First-principles data

crystal & symmetry & case & theory & remark & result \\
\hline
rhombohedral La1 Mg1 Pd4 Sc2 (11-20) & R-3m & d$_{slab}$ = 11.4 Å & hybrid DFT (HSE06) & - & electronic density of states near the Fermi level (within about 0.2 eV) 0.535 states/eV per atom \\
LaAu2In2 & I4/mmm & (100) surface, 6.5 Å film & vdW-DF2 & - & electronic density of states near the Fermi level (within about 0.2 eV) 0.703 states/eV per atom \\
FeCo4Ni4 & I4/mmm & - & OFR2 & - & electronic density of states near the Fermi level (within about 0.2 eV) 1.013 states/eV per atom; degree of spin polarisation around E$_F$ -68.91 %; maximum local spin moment 2.740 μ_B \\
Zr3Ni4Si2 & P-62m & - & hybrid DFT (HSE06) & - & electronic density of states near the Fermi level (within about 0.2 eV) 0.566 states/eV per atom \\
(100) TaNb$_6$Mo$_2$ surface & C2/m, No. 12 & 9.7 Å film & hybrid DFT (HSE06) & - & electronic density of states near the Fermi level (within about 0.2 eV) 0.714 states/eV per atom \\
(010) BaCaZn surface & C2/m, No. 12 & 8.9 Å film & HSEsol & - & electronic density of states near the Fermi level (within about 0.2 eV) 0.819 states/eV per atom \\
BiSb2Te4 & R-3m & - & rVV10 & doubtful & electronic density of states near the Fermi level (within about 0.2 eV) 0.539 states/eV per atom \\
Mg4Bi2N & I4/mmm & - & MVS & - & electronic density of states near the Fermi level (within about 0.2 eV) 0.363 states/eV per atom \\
(110) Sc$_4$ZrRh surface & C2/m, No. 12 & 6.3 Å film & DFT (r2SCAN) & - & electronic density of states near the Fermi level (within about 0.2 eV) 1.066 states/eV per atom \\
(110) Mg$_2$La$_3$In surface & P4/mmm, No. 123 & 11.0 Å film & hybrid DFT (HSE06) & - & electronic density of states near the Fermi level (within about 0.2 eV) 0.821 states/eV per atom \\
MgNi$_2$Ga & - & (110) film, about 8 Å thick, with Sn for the outermost Ga & DFT (PBEsol) & - & electronic density of states near the Fermi level (within about 0.2 eV) 0.619 states/eV per atom \\
Ni2Se3 & R-3c & - & AM05 & - & electronic density of states near the Fermi level (within about 0.2 eV) 0.590 states/eV per atom \\
LaNi$_2$SnP & P4/nmm, No. 129 & - & DFT (LDA) & - & electronic density of states near the Fermi level (within about 0.2 eV) 0.621 states/eV per atom \\
La$_2$PtSn$_2$ & C2/m, No. 12 & - & rev-vdW-DF2 & - & electronic density of states near the Fermi level (within about 0.2 eV) 0.625 states/eV per atom \\
(001) Y$_3$Se$_2$S$_2$ surface & C2/m, No. 12 & 13.6 Å film & DFT (r2SCAN) & - & electronic density of states near the Fermi level (within about 0.2 eV) 0.261 states/eV per atom \\
(110) MgAu$_2$Bi surface & P4/mmm, No. 123 & 4.8 Å film & hybrid DFT (HSE06) & - & electronic density of states near the Fermi level (within about 0.2 eV) 0.379 states/eV per atom \\